Calculated properties

diffusion of the Si vacancy along the (101) twin boundary in MnP-type NiSi; RPBE (remark: not checked against measurements); E_seg relative to the same defect in bulk NiSi (negative = bound): 0.08 eV
diffusion of the Ni self-interstitial along the coincidence interface of Pnma NiSi(010) with two sheets of graphene, supercell with 4:21 surface unit cells, rotation angle 12.6°, in-plane strains in graphene of 2.4% and 1%; rev-vdW-DF2 (remark: the same calculation in r2SCAN missed its lab check; an idealized interface); E_seg relative to the same defect in bulk NiSi (negative = bound): -1.13 eV